DFT results

Within PBE0-D3(BJ)//ωB97X-D3(BJ), the gas-phase reaction of Ir(CH2CHCH2)(CO)3 with H2O giving the oxidative-addition product IrH(CH2CHCH2)(OH)(CO)3 (remark: the same calculation in ωB97M-V missed its lab check on transition metals' reaction enthalpies) is found to have a reaction enthalpy at 298 K of 99.2 kJ/mol.
Within r2SCAN+rVV10, Si(nPr)Cl3 adsorbed on bare W(110) (not dissociated, surface concentration 0.88E14 cm-2) (remark: at best metastable, as a reacted form is lower in r2SCAN+rVV10) is found to have a shortest bond from adsorbate Cl to surface W of 2.72 Å and a largest change in Si-Cl bond length on adsorption of 0.039 Å.
Within r2SCAN+rVV10, the etch step (*O)3SnF + H2O(g) → (*O)2SnF(OH)···*OH (H2O adding across the Sn-O back bond; Sn in place of the reacting Si atom) on hydroxylated α-cristobalite SiO2(101) (4.9 OH/nm², single silanols) (supercell cross-section 1.63 nm²) (remark: charges from the smooth valence density) is found to have a Bader charge of the reacting Sn atom at the transition state of 2.58 e and a Bader charge of the reacting H atom at the transition state of 0.65 e.
the MoO2Cl2* + H* -> MoO2Cl* + HCl* step on the Si-terminated Mo3Si(110) slab was studied in r2SCAN+rVV10//rev-vdW-DF2 (remark: the same calculation in rev-vdW-DF2 missed its lab check), where its activation barrier from the separately adsorbed reactants equals 1.18 eV.
aqueous-phase Si(GeH3)(SiH3)2-H (prior to attack on the bond marked by the dash) was studied in ωB97M-V/SMD//B3LYP-D4, where its Si-H Wiberg bond order (bond to the leaving group) equals 0.96, its intrinsic atomic orbital charge on the central Si equals 0.04 e, its intrinsic atomic orbital charge on the leaving H equals -0.10 e, its HOMO energy equals -9.611 eV and its LUMO energy (may be a diffuse state) equals 1.115 eV.
A carbon interstitial defect (C_i) in beta-silicon nitride (charge +1, C1 symmetry, local vibrational mode: the 2nd highest of 2, mostly of atoms other than the defect's C, in a phonon gap) was studied in r2SCAN (remark: its lab check passed, but had no case like this; may lie within the host's longitudinal optical band), where its harmonic wavenumber equals 753 cm-1.
gaseous Ru(CH3)Cp(CO)2 (10 Pa in 100 Pa of N2) was studied in unimolecular rate theory on ωB97M-V//PBE0-D3(BJ) (remark: this method missed its lab check on main-group rates), where its log10 of an upper bound on the total one-step unimolecular decomposition rate in s⁻¹ (100 °C) equals -8.3, its log10 of an upper bound on the total one-step unimolecular decomposition rate in s⁻¹ (200 °C) equals -2.6, its log10 of an upper bound on the total one-step unimolecular decomposition rate in s⁻¹ (300 °C) equals 1.1, its log10 of an upper bound on the total one-step unimolecular decomposition rate in s⁻¹ (400 °C) equals 3.6 and its temperature at which an upper bound on the total one-step unimolecular decomposition rate reaches 0.01 s⁻¹ equals 215 °C.
Within B3LYP-D4/C-PCM, the third TS in the B-N bond-breaking reaction between HF2⁻(aq) and the SiBN model cluster B(OH)2-NHSiH3 (3 further explicit waters, etchant at 1 mol/L, associative path; at this point: B-N breaks) is found to have a B-N distance (bond to the leaving group) of 2.216 Å and a magnitude of the imaginary frequency of 179 cm-1.
ruthenium cluster (n = 5) on a bare TiN(100) substrate (prior to any reaction with the substrate) was studied in PBEsol (remark: the same calculation in r2SCAN+rVV10 missed its lab check), where its energy of the heaped or upright form less the flat-lying form equals -0.69 eV.
a free pair of neutral hydrogen and oxygen atoms (lowest state identified, atoms colliding head-on, vs. initial relative kinetic energy) was studied in scalar-relativistic MP2 (remark: not checked against measurements), where its distance of closest approach (at 1000 eV) equals 0.0765 Å.
Within transition-state theory on rev-vdW-DF2//r2SCAN+rVV10, the reaction HfCl4 → HfCl3* + Cl* on clean (110) facet of Mo (10 Pa gas pressure, 1.12 nm² cell) (remark: this method missed its lab check on sticking probabilities; an unconfirmed saddle; the product can fall back, so it assumes a further step that takes 1 s; the product is barely a minimum; with estimated vibrations) is found to have a log10 of the net rate per site in s⁻¹, ignoring competing reactions (150 °C) of -0.4, a log10 of the net rate per site in s⁻¹, ignoring competing reactions (250 °C) of -0.3, a log10 of the net rate per site in s⁻¹, ignoring competing reactions (350 °C) of -0.3 and a log10 of the net rate per site in s⁻¹, ignoring competing reactions (450 °C) of -0.2.
An O atom (bonded to 4 In; 2.78 Å from the defect) at interstitial H (charge -1; as H on metal; nearest metals In at 1.8 Å, In at 2.1 Å, In at 2.9 Å, In at 2.9 Å and In at 3.2 Å) in a-InGaZnO (In:Ga:Zn = 10:1:1) was studied in LAK on r2SCAN geometries (remark: such values missed their lab check; a learned potential made the glass; usually not the lowest form at this charge), where its quadrupole coupling C_Q of ¹⁷O equals -1.63 MHz.
a t-ZrO2 (001) slab in vacuum (P42/nmc, 6 cation layers) (1 O replaced with 1 NH per face per 26 Å² surface unit cell, indices based on a 3.6 × 3.6 × 5.2 Å unit cell) was studied in r2SCAN+rVV10 (remark: not checked against measurements), where its mean bond length of NH bound to 2 cations (at the surface) equals 2.13 Å, its mean Bader charge of NH bound to 2 cations (at the surface) equals -1.18 e, its mean bond length of O bound to 2 cations (at the surface) equals 2.01 Å, its mean Bader charge of O bound to 2 cations (at the surface) equals -1.27 e, its mean bond length of O bound to 4 cations (at the surface) equals 2.24 Å and its mean Bader charge of O bound to 4 cations (at the surface) equals -1.34 e.
Within r2SCAN, tin-doped ZrO2, monoclinic P21/c polymorph, 3.12% cation-site doping (zero pressure, one Zr31SnO64 SQS) (remark: not checked against measurements) is found to have a shortest edge of the pseudocubic cell of 5.153 Å, a middle edge of the pseudocubic cell of 5.218 Å and a longest edge of the pseudocubic cell of 5.336 Å.
Within optB88-vdW on rev-vdW-DF2 geometries, an ordered monolayer of the thiol C4H10S (R-SH → RS* + H*, R = butyl, H* on a surface anion) on bare rutile SnO2(110) (coverage 3.11 molecules nm⁻², 2 per surface cell) (remark: not checked against measurements; sensitive to the slab's thickness) is found to have a reaction energy per molecule (from the uncoated surface and the gas, negative if favourable) of -2.24 eV.
Within HSE06, interstitial Zn in diamond cubic Si [Fd-3m] (charge +1, spin 1/2, about Td symmetry, nucleus: Si with 4 Si at 2.36 to 2.42 Å and 1 Zn at 2.47 Å, 2.47 Å from the atom with the most spin, mean of 4 alike) (remark: probably depends on the cell's size; the isotropic part lacks core polarization) is found to have a principal ²⁹Si hyperfine value (smallest in size) of -50.3 MHz, a principal ²⁹Si hyperfine value (middle in size) of -53.4 MHz and a principal ²⁹Si hyperfine value (largest in size) of -53.4 MHz.
an intermediate of the gas-phase ligand exchange Ni(CH2CHCH2)Cp + AlCl3 → NiCpCl + Al(CH2CHCH2)Cl2 (singlet, with both the old and the new bonds) was studied in r2SCAN-D4//ωB97X-D3(BJ) (remark: not checked against measurements; spin-contaminated), where its enthalpy at 298 K relative to the separated reactants equals -78.8 kJ/mol.
Within ωB97M-V//ωB97X-D3(BJ), gas-phase fragmentation of the Ti(GeH3)Cl3⁻ anion to Ti(GeH3)Cl2⁻ and atomic chlorine (remark: not checked against measurements) is found to have a dissociation energy at 0 K of 4.58 eV.
N on O's site next to interstitial H in monoclinic HfO2 [P21/c] (charge +1, spin 1/2, on the O site with 3 Hf at a mean 2.08 Å, about C1 symmetry, nucleus: Hf with 6 O at 2.05 to 2.24 Å and 1 N at 2.17 Å, 2.17 Å from the atom with the most spin) was studied in HSE06 (remark: this charge is never the stable one), where its net spin on the atom (in its Voronoi cell) equals -0.010 electrons, its net s spin on the atom (in its PAW sphere) equals -0.001 electrons and its net d spin on the atom (in its PAW sphere) equals -0.010 electrons.
Within PBE0-D3(BJ)//ωB97X-D3(BJ), dissociative electron ionisation of isolated Ta(SiCl3)Cl4 (products: TaCl4, SiCl3⁺, 2 e⁻) (remark: not checked against measurements) is found to have a thermochemical threshold energy at 0 K of 9.89 eV.
The etch step *NH + HF(g) → F (on 1 Ga) + *NH-H (HF splitting its H-F bond; once the site has reacted with 1 HF) on clean (10-10) facet of GaN (supercell cross-section 0.99 nm²) was studied in r2SCAN+rVV10, where its length of the new N-H bond in the product equals 1.03 Å.
Within PBE0-D3(BJ), gaseous Ti(SiH3)Cl3 is found to have a dipole moment of 0.10 D, a HOMO energy of -7.94 eV, a calculated HOMO-LUMO gap of 4.64 eV, a zero-point energy of 74.6 kJ/mol, a standard entropy at 298 K of 394 J/(mol K) and a harmonic wavenumber of the strongest infrared band of 819 cm-1.
the electron-induced dipolar dissociation of gaseous IrI(CO)2 into I⁻ and Ir(CO)2⁺ was studied in PBE0-D3(BJ)//ωB97X-D3(BJ) (remark: not checked against measurements; a ground state's spin is unsure), where its thermochemical threshold energy at 0 K equals 8.40 eV.
the gas-phase dissociation Hf(OMe) → Hf + OCH3 was studied in ωB97M-V//ωB97X-D3(BJ) (remark: not checked against measurements; an atom's spin-orbit lowering may be too small), where its bond dissociation energy at 0 K equals 5.15 eV.